Bi2Al5Ru12Zr9Cs2 [P-4m2] / DFT (PBEsol) / computed E_g 0.00 eV
CaHfO3 [R-3] / hybrid DFT (HSE06) / computed direct band gap 6.74 eV / computed band gap including spin-orbit coupling 6.66 eV
Al9Mn3Sc2 [Cmcm] / DFT (r2SCAN) / K_0 97 GPa
Sc2Ba3O6 [R-3c] / hybrid DFT (HSE06) / computed direct band gap 4.80 eV / computed band gap including spin-orbit coupling 4.79 eV
SrCa2SnTe4 [Pmm2], (121) surface / DFT (r2SCAN) / surface energy σ 0.43 J/m2
Nb8Sn3SrO24 [C2] / hybrid DFT (HSE06) / computed band gap including spin-orbit coupling 2.80 eV
Zr5CTe3 [P21/m], no spin / DFT (r2SCAN) / crystallographic density D_x 6.73 g/cm³ / atomization energy per atom 5.59 eV/atom / DOS at E_F 0.652 per eV per atom
ordered AlSb0.5As0.5 [R3m], (11-20)-oriented surface / r²SCAN+rVV10 / ionization potential 5.16 eV
Be5CaN4 [I-4] / an optimally tuned hybrid (PBE-based) / offset of the lowest direct gap above the band gap, calculated with the optimally tuned hybrid 0.68 eV / tuned short-range exact-exchange admixture 25.8 % / spread of the WF selected for tuning 1.47 Å²
RbCuHfS3 [Cmcm], (010) surface / DFT (r2SCAN) / ionization potential 1.66 eV
La3PbSb4Se4S8 [P1], (10-1)-oriented surface / r²SCAN+rVV10 / surface energy σ 0.38 J/m2
Cr2CuO7 [P21] / r²SCAN+U+rVV10 (remark: the magnetic order is undecided) / largest local moment 0.71 μ_B / volume magnetization μ_0M 0.08 T / energy of the lowest non-ferromagnetic order relative to the ferromagnetic state 0.0 meV per magnetic atom
Zr2TlLiS4 [R-3m], (0001)-oriented surface / DFT (r2SCAN) / work function 2.58 eV
Pt5Si3 [Pbam], (130)-oriented surface / DFT (r2SCAN) / surface energy σ 1.32 J/m2
HfCuSb2 [I-42d] / HSE06+D3 / computed E_g 0.00 eV
AlBeCo2 [Fm-3m], (210)-oriented surface, no spin / DFT (PBEsol) / surface energy σ 2.99 J/m2
LiHf3NiPd2AlSn2 [Imm2] / DFT (r2SCAN) / magnetic moment 0.00 μB per atom
Ti2W2AlC3 [R-3m] / DFT (r2SCAN) / shear modulus μ 152 GPa / Young's modulus (Y) 380 GPa
ordered Sn0.5Ge0.5Te [Pm] / r²SCAN+rVV10 / crystallographic density D_x 6.15 g/cm³ / formation energy ΔE_cp relative to the most competing phases 34 meV per atom / atomization energy per atom 3.28 eV/atom
SnZnHgCuLi3SiS8 [P2] / DFT (r2SCAN) / K_0 51 GPa
Na2IrN [Immm] / DFT (r2SCAN) / shear modulus μ 34 GPa / Young's modulus (Y) 88 GPa
BiSn2Co3VTaTi [Cm] / DFT (PBEsol) / shear modulus μ 70 GPa / Young's modulus (Y) 184 GPa
AlSiTe [R-3m] / DFT (r2SCAN) / computed E_g 1.33 eV
GaAlSiO5 [Pnma] / hybrid DFT (HSE06) / computed E_g 6.15 eV
V2HfC2 [R-3m] / DFT (r2SCAN) / atomic volume 11.6 Å³ per atom
MoTi2N3 [R-3m], (01-18)-oriented surface / DFT (r2SCAN) / surface energy σ 1.49 J/m2
W4Mn2K3Cs9O24 [P1] / r²SCAN+U / heat of formation -2.09 eV/atom
Au6HfY [P21/m], (100)-oriented surface / DFT (r2SCAN) / surface energy σ 1.16 J/m2
Pb2Tl2Cu [P4bm] / DFT (r2SCAN) / magnetic moment 0.00 μB per atom
Sc6Hf2CrC8 [P-31m] / DFT (r2SCAN) / crystallographic density D_x 5.87 g/cm³ / atomization energy per atom 6.48 eV/atom / DOS at E_F 0.249 per eV per atom
La3Pt3Bi4 [I-43d] / r²SCAN+rVV10 / K_0 84 GPa
Hf2Zr2Tl2C3 [P-3m1], no spin / DFT (r2SCAN) / atomic volume 16.7 Å³ per atom